{"formula": "SrBi", "sg": "P63/mmc", "case": "compare: mixture", "xc": "DFT (LDA)", "LDA equilibrium volume [Å³ per atom]": 36.95, "LDA formation energy [eV per atom]": -0.902}
{"formula": "Li3Cu2SbO6", "sg": "C2/m", "case": "compare: mixture", "xc": "DFT (LDA)", "LDA equilibrium volume [Å³ per atom]": 9.28, "LDA formation energy [eV per atom]": -1.618, "largest magnetic moment on any atom from DFT-LDA [Bohr magnetons]": 0.54}